Calculated properties

Compound	Space group	Theory	Static refractive index n(0)	Optical dielectric constant	Optical constant n at 589 nm	Long-wavelength Δn	Optical birefringence at 589 nm	E_onset (direct absorption, α = 1/μm) [eV]
alpha-K2Te2	-	r2SCAN+rVV10 shifted to the HSE06 gap	2.16	4.65	2.40	0.784	1.203	2.98
PuSn2F8	C2/m	r2SCAN+rVV10 shifted to the HSE06 gap	1.82	3.30	2.01	0.100	0.215	2.15